Simulation summary

RPBE-D3//r²SCAN+rVV10 gives CrCp2 adsorbed on α-cristobalite SiO2(101) with 4.9 single silanols per nm² (adsorbed without dissociation, 0.61/nm²) (remark: the same calculation in r2SCAN+rVV10 missed its lab check) an adsorption energy (negative if bound) of -0.66 eV. RPBE//rev-vdW-DF2 predicts that O2(ads) on Ir(111) with an initial acetylacetonate coverage of 1.9 per nm² (1.61 nm² cell, acac: acetylacetonate) (remark: the same calculation in rev-vdW-DF2 missed its lab check on clean surfaces; an adsorbed state may be short-lived) has an adsorption energy (negative if bound) of -0.90 eV. r²SCAN+rVV10 predicts that GaMe3 adsorbed on fluorinated bixbyite Y2O3(111), with 3.1 bridging F per nm² (adsorbed without dissociation, 0.52/nm²) (remark: not checked against measurements) has an adsorption energy (negative if bound) of -1.87 eV. HSE06-D3//r²SCAN+rVV10 gives the β-Si3N4(0001) surface bearing 6.0 OH and 6.0 NH per nm², with adsorbed SiH3(NiPr2) (adsorbed without dissociation, 0.67/nm²) (remark: not checked against measurements; the surface is metastable, as it has a lower form) an adsorption energy (negative if bound) of -0.81 eV. rev-vdW-DF2 gives NH3 on Mo(321) with 9.0 preadsorbed C atoms per nm² (slab area 1.11 × 10⁻¹⁴ cm² per cell) (remark: this method missed its lab check on clean surfaces; the surface itself rearranges; the search may have missed a lower arrangement of the layer; may include a further rebuilding of the surface) an adsorption energy (negative if bound) of -1.34 eV and a change in adsorption energy from the clean surface (positive if weaker) of -0.15 eV. RPA@PBEsol//r²SCAN+rVV10 predicts that CO adsorbed on the clean W(110) surface (adsorbed without dissociation, 0.88/nm²) (remark: not checked against measurements; the RPA's k-mesh may be too coarse) has an adsorption energy (negative if bound) of -1.48 eV. rev-vdW-DF2//r²SCAN+rVV10 predicts that SiMe3(OH) adsorbed on hydroxylated α-Al2O3(0001), with 15.3 bridging OH per nm² (coverage 0.73 per nm², intact) (remark: not checked against measurements) has an adsorption energy (negative if bound) of -0.88 eV. r²SCAN+rVV10 gives MgCp2 adsorbed on Si(100)-(2×1), with one Cl on each dimer atom (adsorbed without dissociation, 0.85/nm²) (remark: not checked against measurements) an adsorption energy (negative if bound) of -0.49 eV. optB88-vdW//rev-vdW-DF2 gives NbBr3 adsorbed on the Si-terminated NbSi2(10-12) surface (remark: the same calculation in rev-vdW-DF2 missed its lab check; the surface itself rearranges) an adsorption energy (negative if bound) of -4.50 eV and a formation energy (against Nb(s), HBr(g) and H2(g)) of -5.11 eV. r²SCAN+rVV10//rev-vdW-DF2 predicts that CH3Cl adsorbed on Al/Ir-terminated IrAl(110) (remark: the same calculation in rev-vdW-DF2 missed its lab check) has an adsorption energy (negative if bound) of -0.57 eV and a formation energy (against CH4(g), HCl(g) and H2(g)) of 0.37 eV. ωB97M-V//r²SCAN+rVV10 predicts that BF3 adsorbed on 4H-SiC(0001) with monolayer H termination of the top Si atoms (adsorbed without dissociation, 1.02/nm²) (remark: not checked against measurements) has an adsorption energy (negative if bound) of -0.18 eV. optB88-vdW//rev-vdW-DF2 predicts that TaF4* on the N-terminated ε-TaN(10-11) surface (remark: the same calculation in rev-vdW-DF2 missed its lab check) has an adsorption energy (negative if bound) of -4.54 eV and a formation energy (against Ta(s), HF(g) and H2(g)) of -7.78 eV. RPBE-D3//r²SCAN+rVV10 gives HNMe2 adsorbed on bare monoclinic HfO2(001) (adsorbed without dissociation, 0.95/nm²) (remark: the surface is metastable, as it has a lower form) an adsorption energy (negative if bound) of -1.41 eV. rev-vdW-DF2 gives ZnEt2 adsorbed on bare Ti(0001) (adsorbed without dissociation, 0.84/nm²) (remark: the same calculation in r2SCAN+rVV10 missed its lab check; the program warned about an electronic state; at best metastable, as a reacted form is lower in r2SCAN+rVV10) an adsorption energy (negative if bound) of -2.22 eV. r²SCAN+rVV10 gives HfCl4 on the clean SrO-terminated tetragonal SrTiO3(001) surface (adsorbed without dissociation, 0.83/nm²) (remark: not checked against measurements; the real surface's reconstruction is left out; a bond of the surface opens) an adsorption energy (negative if bound) of -4.56 eV. rev-vdW-DF2 gives Al(CH3)2Cl on Al/Ni-terminated NiAl(110) with 8.5 preadsorbed CO per nm² (slab area 0.94 × 10⁻¹⁴ cm² per cell) (remark: this method missed its lab check on clean surfaces) an adsorption energy (negative if bound) of -0.58 eV. optB88-vdW//rev-vdW-DF2 predicts that Ni(Me-amd)2 adsorbed on Ni/Si-terminated NiSi(111) precovered with 2.6 Si per nm² (1.54 nm² cell, Me-amd: N,N'-dimethylacetamidinate) (remark: the same calculation in rev-vdW-DF2 missed its lab check on clean surfaces; the surface itself rearranges) has an adsorption energy (negative if bound) of -3.75 eV and a change in adsorption energy from the clean surface (positive if weaker) of 1.21 eV. optB88-vdW//rev-vdW-DF2 predicts that Ti(N(CH3)2)2Cl2 adsorbed on Si-terminated C54-TiSi2(111) precovered with 17.6 Si per nm² (slab area 1.36 × 10⁻¹⁴ cm² per cell) (remark: the same calculation in rev-vdW-DF2 missed its lab check on clean surfaces; the surface itself rearranges; the layer rearranges into a lower form than its reference; the layer has a lower arrangement that the search missed; the search may have missed a lower arrangement of the layer) has an adsorption energy (negative if bound) of -0.99 eV. r²SCAN+rVV10 gives the SiH4/anatase TiO2(001) adsorption system with a bare substrate (adsorbed without dissociation, 0.78/nm²) (remark: not checked against measurements; the real surface's reconstruction is left out; at best metastable, as a reacted form is lower in r2SCAN+rVV10) an adsorption energy (negative if bound) of -1.27 eV. rev-vdW-DF2//r²SCAN+rVV10 gives atomic H adsorbed on bare GaN(10-10) (coverage 1.01 per nm²) (remark: not checked against measurements) an adsorption energy (negative if bound) of -3.15 eV and an adsorption energy (against half a free H2 molecule) of -0.72 eV. ωB97M-V//r²SCAN+rVV10 predicts that pyridine adsorbed on a free monolayer of MoS2 (adsorbed without dissociation, 0.72/nm²) (remark: not checked against measurements) has an adsorption energy (negative if bound) of -0.58 eV. ωB97M-V//r²SCAN+rVV10 predicts that adsorbed N2O on unpassivated Ge(100) with a p(2×2) buckled-dimer reconstruction (adsorbed without dissociation, 0.78/nm²) (remark: the same calculation in r2SCAN+rVV10 missed its lab check; at best metastable, as a reacted form is lower in r2SCAN+rVV10) has an adsorption energy (negative if bound) of -0.31 eV. ωB97M-V//r²SCAN+rVV10 predicts that CoCp(CO)2 adsorbed on Si0.5Ge0.5(100)-(2×1), with one H on each dimer atom (adsorbed without dissociation, 0.82/nm²) (remark: not checked against measurements; one random arrangement of the alloy) has an adsorption energy (negative if bound) of -0.51 eV. RPBE-D3//r²SCAN+rVV10 gives hexafluoroacetylacetone (enol) adsorbed on bare monoclinic WO3(001) (adsorbed without dissociation, 0.92/nm²) (remark: not checked against measurements) an adsorption energy (negative if bound) of -0.55 eV. RPA+rSE@PBEsol//r²SCAN+rVV10 predicts that PH3 bound to hydroxylated monoclinic ZrO2(-111), areal density of bridging OH 4.5/nm² (adsorbed without dissociation, 0.75/nm²) (remark: not checked against measurements) has an adsorption energy (negative if bound) of -0.63 eV. RPBE-D3//r²SCAN+rVV10 gives CF2 adsorption on fluorinated rutile-phase SnO2(110) (4.7 F_t and 4.7 F_br per nm²) (adsorbed without dissociation, 0.78/nm²) (remark: not checked against measurements; depends on the slab's thickness; at best metastable, as a reacted form is lower in r2SCAN+rVV10; a bond of the surface opens) an adsorption energy (negative if bound) of -0.38 eV. optB88-vdW//rev-vdW-DF2 gives Ru(acac)2(CO)2 adsorbed on Al-terminated RuAl(100) precovered with 1.9 acac per nm² (1.61 nm² cell, acac: acetylacetonate) (remark: the same calculation in rev-vdW-DF2 missed its lab check on clean surfaces) an adsorption energy (negative if bound) of -3.77 eV and a change in adsorption energy from the clean surface (positive if weaker) of 0.51 eV. rev-vdW-DF2 predicts that N2O adsorbed on bare Co(0001) (coverage 1.19 per nm², intact) (remark: the same calculation in r2SCAN+rVV10 missed its lab check; at best metastable, as a reacted form is lower in r2SCAN+rVV10) has an adsorption energy (negative if bound) of -0.78 eV. RPBE-D3//r²SCAN+rVV10 gives RuCp2 adsorbed on bare wurtzite ZnO(10-10) (adsorbed without dissociation, 0.75/nm²) (remark: not checked against measurements) an adsorption energy (negative if bound) of -1.26 eV. rev-vdW-DF2 gives the Al(CH3)2Cl adsorbate on the Al/Co-terminated CoAl(110) facet (remark: this method missed its lab check; some starts fell apart, so it may be short-lived) an adsorption energy (negative if bound) of -1.55 eV and a formation energy (against Al(s), CH4(g), HCl(g) and H2(g)) of -1.41 eV. vdW-DF2 gives HF adsorbed on the clean Pt(111) surface (adsorbed without dissociation, 0.94/nm²) (remark: the same calculation in r2SCAN+rVV10 missed its lab check) an adsorption energy (negative if bound) of -0.16 eV. RPBE-D3//r²SCAN+rVV10 gives atomic N adsorbed on diamond(100)-(2×1), with one H on each dimer atom (coverage 0.99 per nm²) (remark: not checked against measurements; at best metastable, as a reacted form is lower in r2SCAN+rVV10) an adsorption energy (negative if bound) of -0.11 eV and an adsorption energy (against half a free N2 molecule) of 4.95 eV.